{"formula": "hexagonal TaSi₂N₄", "sg": "P6₃/mmc", "xc": "r²SCAN", "shear elastic modulus [GPa]": 81, "Young modulus [GPa]": 195}
{"formula": "Ba3Si6O12N2", "sg": "R-3", "case": "(2-1-13) surface", "xc": "r²SCAN", "IP [eV]": 6.35}
{"formula": "triclinic CoAlGeO₅(100) surface", "sg": "P1̄", "case": "treated as non-magnetic", "xc": "r²SCAN", "remark": "may be polar", "surface formation energy [J/m2]": 2.15}
{"formula": "orthorhombic K₃Ir₆Ge₅Si", "sg": "Imm2", "xc": "r²SCAN", "formation energy per atom [eV atom⁻¹]": -0.39}
{"formula": "orthorhombic Ba₂NiGe₂(010) surface", "sg": "Pbcm", "xc": "r²SCAN", "surface formation energy [J/m2]": 0.34}
{"formula": "Hf2Ru", "sg": "P-3m1", "xc": "GGA-PBEsol", "bulk elastic modulus [GPa]": 165}
{"formula": "BiAuO2", "sg": "Pnma", "xc": "HSE06 with spin-orbit coupling", "computed band gap [eV]": 1.61}
{"formula": "CsCl-type ZrCo(221) surface", "xc": "r²SCAN", "surface formation energy [J/m2]": 2.21}